Calculated properties

| compound | space group | system | method | remark | magnetic moment [μB per atom] |
|---|---|---|---|---|---|
| HfMnTl$_4$F$_{12}$ | R$\bar{3}$m, no. 166 | pressurized to 6 GPa | LAK | - | 0.17 |
| VRuFeIn | F-43m | on the lattice of TaRuFeIn | r²SCAN | doubtful | 0.40 |
| PuO | R$\bar{3}$m, no. 166 | +2.4% [1$\bar{1}$00] uniaxial strain | PBEsol | - | 0.00 |
| Ni$_4$Pd$_5$ | Immm, no. 71 | -2% [100] uniaxial strain | r²SCAN | - | 0.57 |
| VGaMn$_3$Se$_8$ | R3m, no. 160 | -0.5% biaxial strain parallel to (0001) | PBEsol | doubtful | 0.41 |
| AsNi$_2$GaO$_6$ | R3, no. 146 | - | vdW-DF-cx+U | - | 0.00 |
| NiCuPt$_{10}$ | P2/m, no. 10 | - | r²SCAN | doubtful | 0.17 |
| FeCo3Pt4Ni6 | Pm | - | PBEsol | - | 0.94 |
| TiCo3Ni2 | Amm2 | - | PBEsol | - | 0.55 |
| CuAu-I-type MnPt | - | +3% (100) biaxial strain, out-of-plane dimension fixed | r²SCAN | - | 0.00 |
| Fe3CoNi8 | Cmmm | +0.5% biaxial strain in the (001) plane | PBEsol | - | 1.25 |
| Zn$_5$Sm | P6/mmm, no. 191 | - | PBEsol | - | 0.97 |
| GaFe$_2$La | P6$_3$/mmc, no. 194 | - | AM05 | - | 0.60 |
| VS$_3$ | P$\bar{1}$, no. 2 | - | optB88-vdW | - | 0.00 |
| Sr4Ti4O11 | Amm2 | - | HSE06 | - | 0.09 |
| VHg | Pm-3m | - | WC | not the ground state | 1.03 |
| TiN | P$\bar{6}$m2, no. 187 | - | PBEsol | - | 0.21 |
| Cs4IrS4 | C2/m | +3% uniaxial strain along [100] | revPBE0 | not the ground state | 0.33 |
| AlCuCoRu | P4mm, no. 99 | strained +3% in shear between [001] and [110] | LDA | - | 0.36 |
| AuPrO$_3$ | R$\bar{3}$c, no. 167 | - | PBEsol | - | 0.36 |
| CuPdNi$_2$Mn$_2$ | I4/mmm, no. 139 | I4/mmm atomic arrangement with 67% mixed pairs | PBEsol | - | 1.44 |
| Cu$_2$AgScF$_8$ | I$\bar{4}$, no. 82 | - | PBEsol | - | 0.17 |
| Ti$_2$WO$_6$ | P$\bar{3}$1m, no. 162 | - | PBEsol | - | 0.18 |
| NiCo$_2$Ir$_{12}$ | I4/m, no. 87 | - | PBEsol+SOC | - | 0.21 |
| NiCO$_5$ | P1, no. 1 | moments alternating up-down-up-down | HSE06 | - | 0.00 |
| GaFe$_5$ | P4/mmm, no. 123 | - | HSE06 | - | 2.30 |
| Ta$_2$TiScO$_8$ | P2, no. 3 | - | PBEsol | - | 0.08 |
| CuPt$_6$Cr | I4/mmm, no. 139 | - | PBEsol | - | 0.27 |
| Cu$_3$CaO$_4$ | Cmmm, no. 65 | uniaxial ε_[010] = -1.5%, ε$_⊥$ = 0 | PBEsol | - | 0.03 |
| MnK$_2$Br$_4$ | I4/mmm, no. 139 | cell parameters taken from Rb$_2$MnBr$_4$ | r²SCAN | - | 0.71 |
| Zr$_3$MnO$_4$F$_6$ | Fm$\bar{3}$m, no. 225 | - | r²SCAN | - | 0.00 |
| TaCrSr$_2$O$_6$ | P4/mbm, no. 127 | magnetic moments reversed on every other (100) plane | HSE06 | - | 0.00 |